Calculated properties

Calculations on AlZn4Cu4 (No. 139) with r2SCAN yield an energy of formation of -0.08 eV per atom.

With r2SCAN+rVV10, we obtain for Zr2GaTe4 (No. 12) an energy of formation of -0.82 eV per atom.

Calculations on C22H30CoN12O8 (No. 2) with r2SCAN+rVV10 yield an energy of formation of -0.29 eV per atom.

Calculations on C20H28N2O10 (P-1) with r2SCAN+rVV10 yield an energy of formation of -0.47 eV per atom.

With r2SCAN+rVV10, we obtain for GeSiF6 (No. 69) an energy of formation of -2.84 eV per atom.

With r2SCAN, we obtain for Zn3MgSb3 (No. 148) an energy of formation of -0.13 eV per atom.

Calculations on Ba4Bi3SbO12 (C2/m) with r2SCAN yield an energy of formation of -2.11 eV per atom.

With r2SCAN+rVV10, we obtain for PaY2Rb3Te6 (No. 12) an energy of formation of -1.47 eV per atom.

With r2SCAN+rVV10, we obtain for C2H8NNaO6P2 (No. 2) an energy of formation of -1.19 eV per atom.

With r2SCAN, we obtain for Li3Nd2PmSe6 (C2/m) an energy of formation of -1.92 eV per atom.

With r2SCAN, we obtain for Th5LaS6 (No. 12) an energy of formation of -2.10 eV per atom.

With r2SCAN, we obtain for InIr4La (No. 216) an energy of formation of -0.35 eV per atom.

With r2SCAN, we obtain for SrCaSn6 (R-3m) an energy of formation of -0.36 eV per atom.

Calculations on Cu15Y5Ba10O32 (No. 2) with r2SCAN+U yield an energy of formation of -2.15 eV per atom.

With r2SCAN+rVV10, we obtain for CsH2TeCl8 (No. 2) an energy of formation of -0.97 eV per atom.

Calculations on C10H24Mn2O14 (P-1) with r2SCAN+rVV10 yield an energy of formation of -0.87 eV per atom.

With r2SCAN, we obtain for Ba3Pd2Ag7 (R-3m) an energy of formation of -0.23 eV per atom.

With r2SCAN+rVV10, we obtain for PtGeS4 (No. 12) an energy of formation of -0.43 eV per atom.

With r2SCAN+rVV10, we obtain for Bi2Al2Y5 (No. 64) an energy of formation of -0.77 eV per atom.

Calculations on C12H14N2NiO4 (No. 15) with r2SCAN+rVV10 yield an energy of formation of -0.33 eV per atom.

Calculations on HfTe (No. 109) with r2SCAN yield an energy of formation of -0.74 eV per atom.

With r2SCAN, we obtain for BaCuZn (P63/mmc) an energy of formation of -0.10 eV per atom.

Calculations on ReLiKBr6 (No. 163) with r2SCAN+rVV10 yield an energy of formation of -1.05 eV per atom.

With r2SCAN+rVV10, we obtain for W2MoTe2Se2S2 (P3m1) an energy of formation of -0.52 eV per atom.